With Stillinger-Weber (force field), we obtain for rhombohedral Cd4ZnSe2Te3 (R3m, no. 160) (remark: without LO-TO splitting) a highest-frequency Γ mode without LO–TO splitting of 286 1/cm.

Calculations on cubic KCdIrH6 (F-43m, no. 216) with DFT-PBEsol (remark: without LO-TO splitting) yield a highest-frequency Γ mode without LO–TO splitting of 2035 1/cm.